Simulation summary

compound & symmetry & case & method & remark & substitution energy [eV] \\
\hline
W13Cr3 & #38 & tungsten-site hafnium (site 2 of 7), 1 in 26 & r2SCAN meta-GGA & - & 0.07 \\
Ag4CdGe2S7 & Cc & Si substituting for S (site 7 of 7), 1 in 14 & HSE06 hybrid DFT & - & 2.58 \\
CuSi2P3 & Cc & Se substituting for P (site 2 of 3), 1 in 18 & SevenNet-l3i5+D3(BJ) (machine-learned potential) & - & 0.22 \\
NbMoSi2C4 & #156 & molybdenum-site indium, 1 in 4 & HSE06 hybrid DFT & - & 0.44 \\
La2Si2O7 & #1 & oxygen-site phosphorus (site 1 of 14), 1 in 28 & SevenNet-l3i5+D3(BJ) (machine-learned potential) & - & 6.25 \\
HgGa4Sb4Se & #160 & gallium-site germanium (site 4 of 4), 1 in 16 & DFT-LDA & doubtful: it includes the strain energy of another functional's geometry & 1.00 \\
YRh2Sn & #139 & tin-site gallium, 1 in 8 & GGA-PBEsol & - & 0.15 \\
Ca2MgZn4Al3 & C222 & Si substituting for Al (5-fold site), 1 in 9 & GGA-PBEsol & - & -0.44 \\